Calculated properties

compound & space group & case & method & remark & result \\
\hline
isolated neutral I–Tl atom pair & - & lowest electronic state found, head-on collision, by centre-of-mass energy & scalar-relativistic LDA & not checked against measurements; lacks spin-orbit coupling, which matters here & closest-approach distance at 1 eV 2.054 Å; closest-approach distance at 3 eV 1.977 Å; closest-approach distance at 10 eV 1.808 Å; closest-approach distance at 30 eV 1.580 Å; closest-approach distance at 100 eV 1.296 Å \\
low-density a-InGaZnO4 model with ρ = 5.24 g·cm⁻³ & - & O atom (bonded to 4 Zn; 3.85 Å from the defect) at interstitial H (charge +1; as a hydroxyl; nearest metals Ga at 2.4 Å, Zn at 2.5 Å, In at 2.9 Å, Zn at 2.9 Å and Zn at 3.0 Å) & r2SCAN & such values missed their lab check; a learned potential made the glass; includes a lasting rearrangement of the glass & electric quadrupole coupling constant C_Q of the O-17 nucleus 1.23 MHz; EFG asymmetry parameter η 0.76 \\
metallic rhodium (Rh) & - & v_Rh–Nb_Rh complex, in the lowest form on its migration path & r2SCAN & a rival form or path lies close; the same calculation in PBEsol missed its lab check & minimum principal component of the elastic dipole tensor (positive = expansive) -4.6 eV; intermediate eigenvalue of the elastic dipole tensor (positive for lattice expansion) -2.1 eV; largest eigenvalue of the defect force-dipole tensor (positive when the defect expands the lattice) -1.8 eV \\
orthorhombic YNiGa2 & Cmcm & r2SCAN structure, axes a < c < b & LAK & - & ballistic-limit conductance per cross-sectional area, current crossing the (001) plane 0.314 ×10¹⁵ S/m²; ballistic-limit conductance per cross-sectional area, current crossing the (100) plane 0.532 ×10¹⁵ S/m²; ballistic-limit conductance per cross-sectional area, current crossing the (010) plane 0.336 ×10¹⁵ S/m²; ballistic-limit conductance per cross-sectional area, current crossing the (110) plane 0.517 ×10¹⁵ S/m²; ballistic-limit conductance per cross-sectional area, current crossing the (101) plane 0.493 ×10¹⁵ S/m²; ballistic-limit conductance per cross-sectional area, current crossing the (011) plane 0.364 ×10¹⁵ S/m² \\